| Formula | Space group | System | Method | Remark | Result |
|---|---|---|---|---|---|
| monoclinic zirconium dioxide | - | substitutional Bi on the Zr site (BiZr), in its lowest form at each charge | DD-r2SCAN | not checked against measurements | Ω_rel for q = -1 with EF at the valence-band maximum 12.0 Å3; relaxation volume for q = -1, EF at the CBM 11.7 Å3; strain derivative of the defect formation energy, dE_f/dε, for biaxial tension in the (001) plane, q = -1, EF at the VBM -215 meV/%; strain sensitivity of the charged-state formation energy at the VBM, q = -1, uniaxial tensile stress along [100], signed per unit tensile strain -98 meV/% |
| silicon (Si) | - | H–vacancy complex (H_i–V_Si), in its lowest form at each charge | DFT-HSE06 | - | relaxation volume in charge state 0 -9.6 Å3; minimum dE_f/dε over defect orientations for biaxial tensile strain in the (001) plane, charge state 0 14 meV/%; max. slope of formation energy vs. (001) biaxial tensile strain across orientational variants of the defect, charge 0 195 meV/%; dE_f/dε for uniaxial stress ∥ [110] (ε > 0 in tension, q = 0, min. over orientations) -13 meV/%; strain derivative of the defect formation energy for uniaxial stress along [110] (tensile strain positive), charge state 0, maximum over defect orientations 192 meV/% |
| B2 nickel monoaluminide | Pm-3m, cubic | substitutional W on the Al site (WAl) | RPBE | not checked against measurements | relaxation volume 4.7 Å3; slope of the defect formation energy versus biaxial strain in the (001) plane (tensile positive) -30 meV/%; strain coefficient of the formation energy for uniaxial stress along [100], tension positive -9 meV/% |
| theta-TaN | P-6m2 | vacancy of Ta | RPBE | not checked against measurements | relaxation volume -3.6 Å3; defect-induced magnetic moment change ΔM 1.2 μ_B; slope of the defect formation energy versus biaxial strain in the (001) plane (tensile positive) -34 meV/%; strain coefficient of the formation energy for uniaxial stress along [100], tension positive -12 meV/% |